{"formula": "MgHfCuAu", "sg": "F4̄3m", "xc": "r²SCAN", "permittivity at 633 nm (ε1)": -4.0, "permittivity at 633 nm (ε2)": 10}
{"formula": "SrPd₈Zn₄", "sg": "I4/mmm", "xc": "r²SCAN", "permittivity at 633 nm (ε1)": -4.7, "permittivity at 633 nm (ε2)": 18}
{"formula": "LaNi₂Al₃", "sg": "Cmcm", "xc": "r²SCAN", "permittivity at 633 nm (ε1)": 5.6, "permittivity at 633 nm (ε2)": 17}
{"formula": "Mg₂Pd₈Bi", "sg": "Immm", "xc": "r²SCAN", "permittivity at 633 nm (ε1)": -7.6, "permittivity at 633 nm (ε2)": 16}
{"formula": "La₂NiGe₃", "sg": "P6/mmm", "xc": "r²SCAN", "permittivity at 633 nm (ε1)": 5.8, "permittivity at 633 nm (ε2)": 20}
{"formula": "Ca₂LaIr₉", "sg": "R3̄m", "xc": "r²SCAN", "permittivity at 633 nm (ε1)": -11, "permittivity at 633 nm (ε2)": 33}
{"formula": "ScZr5Al6", "sg": "Immm", "xc": "r²SCAN", "permittivity at 633 nm (ε1)": 0.81, "permittivity at 633 nm (ε2)": 17}
{"formula": "Ag₁₂TeO₇", "sg": "R3̄", "xc": "r²SCAN", "permittivity at 633 nm (ε1)": 4.9, "permittivity at 633 nm (ε2)": 5.8}